Computed values

When cubic ordered Mg0.75Zn0.25O (Pm-3m) (-2% equibiaxial strain in (001)) is calculated with GGA-PBE, the atomic volume is 9.5 A^3/atom.